r2SCAN run on K4P2S6·4H2O in P21/c, no. 14 finished: ν of the strongest IR band = 3491 cm-1, infrared intensity IIR of the strongest IR-active phonon = 4774 km/mol, total infrared absorption intensity = 16482 km/mol, highest polar LO phonon frequency = 3610 cm-1